Computed values

Calculations on marcasite FeTe2 (under 3 GPa) with DFT-PBEsol yield a bulk modulus B of 125 GPa.
Calculations on Ti2AgIn in P4/mmm, no. 123 with MS-PBEl yield a total magnetic moment per atom of 0.6 μB per atom.
With DFT-PBEsol, we obtain for ordered Ta5Mo0.5W0.5 in C2/m, no. 12 (+0.75% (001) biaxial strain) a computed band gap of 0.0 eV.
Calculations on NbW3 in Immm, no. 71 with DFT-PBEsol yield a transverse wave speed cT in a polycrystalline solid of 2.791 km s⁻¹ and a Debye temperature from elastic constants of 367.9 K.